Crystal, Symmetry, Theory, C44 [GPa], ν_H, Polycrystalline longitudinal sound velocity [km/s], "Speed of sound (shear waves, polycrystal) [km/s]", θ_D from elastic constants [K]
tetragonal ScVSi2S2, P4mm, SevenNet-l3i5 (machine-learned potential), 39.27, 0.303, 6.378, 3.393, 446.5